PET-OMAD-S (machine-learned potential) predicts that Zn₂InP₂ in #139 has a second-order elastic constant C11 of 93.93 GPa, a second-order elastic constant C12 of 26.88 GPa, a second-order elastic constant C13 of 38.85 GPa, a second-order elastic constant C33 of 71.07 GPa and a second-order elastic constant C44 of -8.69 GPa.
PBEsol gives Ti₂Pd₄Ni₂B in #139 (remark: doubtful: the cell is unstable against strain in DFT) a second-order elastic constant C11 of 146.2 GPa, a second-order elastic constant C12 of 288.4 GPa, a second-order elastic constant C13 of 167.7 GPa, a second-order elastic constant C33 of 235.7 GPa and a second-order elastic constant C44 of -24.34 GPa.
PBEsol gives Pd₂ScTe₃ in #164 (remark: doubtful: the cell is unstable against strain in DFT) a second-order elastic constant C11 of 67.97 GPa, a second-order elastic constant C12 of 82.37 GPa, a second-order elastic constant C13 of 59.64 GPa, a second-order elastic constant C33 of 63.88 GPa and a second-order elastic constant C44 of 11.27 GPa.
PBEsol gives PbCdSe₂ in #156 a second-order elastic constant C11 of 46.13 GPa, a second-order elastic constant C12 of 28.19 GPa, a second-order elastic constant C13 of 29.51 GPa, a second-order elastic constant C33 of 58.25 GPa and a second-order elastic constant C44 of -28.40 GPa.